Simulation summary

amorphous InGaZnO4 (a-InGaZnO4), O atom (bonded to 1 Ga and 2 Zn; to 1 In, 1 Ga and 2 Zn without the defect; 3.36 Å from the defect) at an O vacancy (charge +2; the missing O was bonded to 1 In, 1 Ga and 1 Zn; nearest metals In at 2.2 Å, Ga at 2.4 Å, Zn at 2.7 Å, Zn at 2.8 Å and In at 3.2 Å) / HSE06 on r²SCAN geometries (remark: such values missed their lab check; a learned potential made the glass) / electric quadrupole coupling constant C_Q of the O-17 nucleus: 5.42 MHz